Simulation summary

Compound, Space group, System, Theory, Remark, Result
amorphous organosilica (SiCOH) with a quarter of its siloxane linkages replaced by Si-CH2-Si (represented by Si32C16O48H32), -, "reaction Si-C + H2S → Si-SH + H-C of one molecule with one Si-C bond, one bond chosen as representative, 1.86 Å long, coordination 2 O + 2 C at the attacked Si and 2 H + 2 Si at the leaving C, angles to the bond at that C 107°, 110°, 115°", r²SCAN+rVV10, "barely checked against measurements; the glass is a bond-switching model; probably about 0.2 eV too low, to judge by coupled cluster on molecules", transition-state energy (relative to the free gas and the empty glass) 2.52 eV; activation barrier (from the molecule's lowest state beside the bond) 3.00 eV
reaction Hf(N(CH3)2)2(NH3)* → Hf(HN(CH3)2)(N(CH3)2)(NH2)* on Hf/N-terminated HfN(100), -, -, RPBE//rev-vdW-DF2, further bonds break past the saddle, activation barrier from the adsorbed reactant 1.01 eV
(CH3)2NNH2* dissociation into N(CH3)2* and NH2* on Ru(0001) with 5.9 preadsorbed CH3 per nm², -, slab area 1.02 × 10⁻¹⁴ cm² per cell, harmonic transition-state theory on RPBE//rev-vdW-DF2, "may be too fast, as any rise to the separated fragments isn't counted; the reactant is unbound in this method, so this means little", log10 of the forward rate constant in s⁻¹ (200 °C) 2.5; log10 of the forward rate constant in s⁻¹ (300 °C) 4.2; log10 of the forward rate constant in s⁻¹ (400 °C) 5.3
self-trapped holes (a peroxide at charge +2) in amorphous In-Ga-Zn oxide (In:Ga:Zn = 2:1:2), -, "VBM O site, atoms within a few Å, initial coordination Zn at 1.91, 1.95 and 2.22 Å and In at 2.04 Å", HSE06, "a learned potential made the glass; not checked against measurements, and a related check on crystals missed; one site in one model", transition level above valence band (+2/0) 0.78 eV
InAl3P4, P-43m, "interstitial Cr, an ordered alloy", r2SCAN, -, "distance from the Cr atom to its nearest neighbour, P (charge +2) 2.36 Å"
wurtzite AlN, P6_3mc, "H_i-Zr_Al pair, charge -1, spin 1/2, about Cs symmetry, nucleus: Al with 4 N at 1.81 to 1.90 Å, 3.23 Å from the atom with the most spin, mean of 2 alike", r²SCAN on HSE06 geometries, -, net spin on the atom (in its Voronoi cell) 0.013 electrons
Al2Pt, Fm-3m, "fluorite phase, compressive loading parallel to [100], uniaxial stress condition", r2SCAN, past the first instability in r2SCAN, strain energy (at 12% compressive strain) 114.2 meV/atom; strain energy (at 14% compressive strain) 166.9 meV/atom; strain energy (at 16% compressive strain) 233.8 meV/atom; strain energy (at 18% compressive strain) 316.3 meV/atom; strain energy (at 20% compressive strain) 417.6 meV/atom; strain energy (at 22% compressive strain) 541.5 meV/atom
bare Cu2O(111) surface, -, "Si atom (in C3H9Si; bonded to 3 C, and to O of the surface) of reacted SiHMe3 (split into C3H9Si (on O) and OH (with O from the slab, with no bond to the surface)), areal coverage of 0.81 per square nanometer", HSE06 ΔSCF on r²SCAN+rVV10 geometries, "not checked against measurements; another termination may be more stable; the surface is metastable, as it has a lower form; includes a rearrangement of the slab; other products may be lower", core-level Si 2p3/2 binding-energy shift (relative to Si bonded to H and 3 C in gaseous SiHMe3) 0.57 eV
cubic Y2O3, Ia-3, "Ni_Y, yttrium site having 6 oxygen neighbours, mean distance 2.28 Å, excess of spin-up over spin-down worth 1 μB at charge 0 and 2 μB at charge -1", DD-r²SCAN, such values missed their lab check, "relaxation energy (charge 0, from the geometry of charge -1) 1.02 eV; Huang Rhys factor (charge 0, from the geometry of charge -1) 25; effective phonon energy (charge 0, along the 0/-1 configuration coordinate) 35 meV; relaxation energy (charge -1, from the geometry of charge 0) 1.38 eV; Huang Rhys factor (charge -1, from the geometry of charge 0) 36; effective phonon energy (charge -1, along the 0/-1 configuration coordinate) 34 meV"
α-Al2O3, -, "Ga_Al-Ga_Al pair, charge +1, spin 1/2, about C1 symmetry, nucleus: Al with 6 O at 1.85 to 1.97 Å, 3.31 Å from the atom with the most spin", DD-PBE0 on HSE06 geometries, the isotropic part lacks core polarization, isotropic ²⁷Al hyperfine coupling a -7.21 MHz; axial ²⁷Al hyperfine coupling b (A∥ = a + 2b) 0.52 MHz
4H-SiC, P63mc, "Ti on Si's site next to interstitial C, in its lowest form at each charge", r2SCAN, not checked against measurements, "relaxation volume (charge -1, Fermi level at the valence band top) 17.3 Å³; relaxation volume (charge -1, Fermi level at the conduction band bottom) 17.0 Å³; slope of the formation energy with tensile biaxial strain in the (001) plane (charge -1, Fermi level at the valence band top) -573 meV/%; slope of the formation energy with tensile strain under uniaxial stress along [100] (charge -1, Fermi level at the valence band top, minimum over orientations) -293 meV/%; slope of the formation energy with tensile strain under uniaxial stress along [100] (charge -1, Fermi level at the valence band top, maximum over orientations) -102 meV/%"
C, Fd-3m, "Fe on C's site, charge -1, spin 1/2, about C3v symmetry, nucleus: C with 4 C at 1.49 to 1.55 Å, 2.51 Å from the atom with the most spin, mean of 3 alike", HSE06, -, isotropic ¹³C hyperfine coupling a -12.9 MHz; axial ¹³C hyperfine coupling b (A∥ = a + 2b) 0.55 MHz; net spin on the atom (in its Voronoi cell) 0.000 electrons; net s spin on the atom (in its PAW sphere) -0.002 electrons; net p spin on the atom (in its PAW sphere) -0.008 electrons
CH3C(O)2CHC(C)O* dissociation into CH3C(O)O* and CHC(C)O* on Ir(100), -, -, rev-vdW-DF2, this method missed its lab check, activation barrier from the adsorbed reactant 0.84 eV
zircon-type HfSiO4, -, "H_i-P_Si pair, charge -1, spin 1/2, about C1 symmetry, nucleus: O with 1 Si at 1.63 Å and 2 Hf at 2.12 to 2.27 Å, 3.17 Å from the atom with the most spin", PBEsol on HSE06 geometries, "this charge is never the stable one; the sign means little, as η is near 1", quadrupole coupling eQVzz/h of ¹⁷O -2.45 MHz
reaction Rh(CH2CHCH2)(CO)2* → Rh(CH2CHCH2)(CO)* + CO* on Si-terminated MnP-type RhSi(011) (axes b < a < c) precovered with 3.8 CH2CHCH2 per nm², -, slab area 1.58 × 10⁻¹⁴ cm² per cell, optB88-vdW//rev-vdW-DF2, "the same calculation in rev-vdW-DF2 missed its lab check on clean surfaces' barriers; the layer has a lower arrangement that the search missed; the layer rearranges into a higher form than its reference, and a lower one may exist", activation barrier from the adsorbed reactant 0.34 eV
zinc-blende BN, -, "Mg_B-Mg_B pair, charge -1, spin 1/2, about C2v symmetry, nucleus: Mg with 4 N at 1.82 to 1.86 Å, part of the defect, 1.86 Å from the atom with the most spin, mean of 2 alike", PBEsol on HSE06 geometries, the isotropic part lacks core polarization, isotropic ²⁵Mg hyperfine coupling a 3.40 MHz; axial ²⁵Mg hyperfine coupling b (A∥ = a + 2b) -1.64 MHz